Calculated properties

Calculations on an SnS-type monolayer of SnSiTe2 (Si and Te above, Sn and Te below) (uniform polarization reversal at fixed lattice) with r2SCAN+rVV10 (remark: not checked against measurements) yield a switching barrier of 184.04 meV per 4-atom cell.